Q: What does DFT (PBEsol) give for MgSc₂C [R3̄m, no. 166]?
A: The theoretical band-gap energy is 0.00 eV.

Q: What does DFT (PBEsol) give for Ca2PbS3 [P-3m1]?
A: The CBM effective mass is 0.32 m_e.

Task: estimate the DFT (PBEsol) result for Cs₂PtCl₂Br₂ [Pmm2, no. 25].
Answer: lowest Γ-point phonon frequency excluding acoustic modes (imaginary reported as negative) 50.09 cm⁻¹, average ε_∞ 2.874 and polarization-averaged long-wavelength refractive index 1.695

Q: What does DFT (PBEsol) give for ordered CdSe₀.₁₂₅Te₀.₈₇₅ [P4̄m2, no. 115]?
A: The K_0 is 42 GPa.

Task: estimate the BEEF-vdW result for Ra₂YPO₆ [Fm3̄m, no. 225] (remark: doubtful).
Answer: reciprocal of the direction-averaged inverse hole effective mass 2.143 m_e

Q: What does MS-B86bl give for Mg₄YSc₃Ir₂ [Amm2, no. 38] (-2.25% (010) biaxial strain, out-of-plane dimension fixed)?
A: The electronic DOS in a window of about ±0.2 eV centered on the Fermi energy is 0.542 states/eV per atom, the strain energy per atom is 8.537 meV per atom and the mean in-plane stress σ_∥ (positive = tensile) is -2.827 GPa.

Q: What does hybrid DFT (HSE06) give for rock-salt BaO [Fm-3m] (at 0.5 GPa)?
A: The theoretical min. direct gap is 3.255 eV.
Measurements on BaO (NaCl type, Fm-3m) at ambient pressure find a smallest direct gap of 3.98 eV (single crystal, 2 K, direct gap at X point).

Q: What does r²SCAN+rVV10 give for Ge₂SO₃ [Cm, no. 8]?
A: The mean atomic volume is 13.5 A^3/atom.